Computed values

Within PET-OMat-S (machine-learned potential), YAu3Si2 (yttrium gold silicide) (P6/mmm) is found to have a formation energy per atom of -0.25 eV atom⁻¹. Within DFT (PBEsol), silicon diselenide (SiSe2) (I-42d) (at 6 GPa) is found to have a hole effective mass (harmonic mean over directions) of 0.337 m_e.